PbBr2 (Cmce), under biaxial strain of +3% in the (001) plane, other dimensions fixed | r2SCAN+rVV10 | mean distance to the nearest neighbour 3.062 Å | shortest distance from Br to its first shell of neighbours 3.062 Å | longest distance from Br to its first shell of neighbours 3.074 Å
ordered In0.75Al0.25N (Pm), ε = -2.25% along [010], all other strain components zero | DFT (PBE) | mean distance to the nearest neighbour 2.024 Å | shortest distance from In to its first shell of neighbours 2.118 Å | longest distance from In to its first shell of neighbours 2.225 Å